compound, symmetry, theory, result, expt.
BeSiSb2, P-4m2, r2SCAN+rVV10, crystal density 4.79 g cm⁻³; atomization energy per atom 3.53 eV per atom; DOS at EF 0.008 per eV per atom, -
Ti7Sn4, Pm, r²SCAN, crystal density 6.26 g cm⁻³; decomposition energy (negative if stable) 52 meV per atom; atomization energy per atom 4.50 eV per atom; DOS at EF 0.53 per eV per atom, -
Pd4Pt3, "C2/m, no. 12", r²SCAN, crystal density 15.57 g cm⁻³; decomposition energy (negative if stable) 78 meV per atom; atomization energy per atom 4.74 eV per atom; DOS at EF 1.32 per eV per atom, -
ordered PbHf0.2Ti0.8O3, "Cm, no. 8", r²SCAN, crystal density 8.26 g cm⁻³; decomposition energy (negative if stable) 12 meV per atom; atomization energy per atom 5.85 eV per atom, -
BiPdSe, "P2_13, no. 198", r2SCAN+rVV10, crystal density 9.67 g cm⁻³; decomposition energy (negative if stable) -31 meV per atom; atomization energy per atom 3.63 eV per atom; DOS at EF 0.39 per eV per atom, "density 9.86 g/cm³ (padmaite, calculated from X-ray cell)"
MnCoAl2, "I4/mmm, no. 139", GGA-PBEsol, crystal density 5.78 g cm⁻³; decomposition energy (negative if stable) 100 meV per atom; DOS at EF 0.70 per eV per atom, -
α-manganese molybdate, "C2/m, no. 12", r2SCAN+rVV10, crystal density 4.26 g cm⁻³; decomposition energy (negative if stable) 54 meV per atom; atomization energy per atom 5.63 eV per atom, "density 4.05 g/cm³ (α, 297 K, pycnometry)"
PdGa6, Cmcm, r²SCAN, crystal density 7.09 g cm⁻³; decomposition energy (negative if stable) 64 meV per atom; atomization energy per atom 3.15 eV per atom; DOS at EF 0.29 per eV per atom, -